Compound	System	Functional	Remark	Result
H adatom on Ir(111) already carrying 7.8 Si atoms/nm²	1.03 nm² surface supercell	rev-vdW-DF2	-	smallest bond length between H of the adsorbate and Si of the surface 1.50 angstrom
atomic H adsorbed on Ni/Si-terminated NiSi(111) precovered with 1.9 (Cp) per nm²	1.54 nm² cell	rev-vdW-DF2	-	smallest bond length between H of the adsorbate and Si of the surface 1.51 angstrom
Si2H6/Si0.5Ge0.5(100)-p(2×2), bare surface, buckled dimers	coverage 0.82 × 10¹⁴ cm⁻², molecular state	r2SCAN+rVV10	one random arrangement of the alloy; at best metastable, as a reacted form is lower in r2SCAN+rVV10	shortest H_ads–Si_surf bond distance 1.79 angstrom; largest change in Si-H bond length on adsorption 0.074 angstrom; largest adsorption-induced change in Si-Si bond length 0.006 angstrom
atomic H adsorbed on Si-terminated tetragonal MoSi2(112) precovered with 9.7 H per nm²	1.24 nm² surface supercell	rev-vdW-DF2	the surface itself rearranges	smallest bond length between H of the adsorbate and Si of the surface 1.56 angstrom
atomic H adsorbed on Si-terminated C54-TiSi2(111) precovered with 10.3 Cl per nm²	1.36 nm² cell	rev-vdW-DF2	the surface itself rearranges; the layer rearranges into a lower form than its reference; an adsorbed state may be short-lived; the layer has a lower arrangement that the search missed; may include a further rebuilding of the surface	smallest bond length between H of the adsorbate and Si of the surface 1.60 angstrom
SiH4 on clean 4H-SiC(11-20)	coverage 0.93 × 10¹⁴ cm⁻², molecular state	r2SCAN+rVV10	at best metastable, as a reacted form is lower in r2SCAN+rVV10	shortest H_ads–Si_surf bond distance 1.77 angstrom; largest change in Si-H bond length on adsorption 0.056 angstrom
H/CoSi(100) (Co/Si termination, Si precoverage 15.4 nm⁻²)	1.17 nm² surface supercell	rev-vdW-DF2	the surface itself rearranges; the layer rearranges into a higher form than its reference, and a lower one may exist	smallest bond length between H of the adsorbate and Si of the surface 1.50 angstrom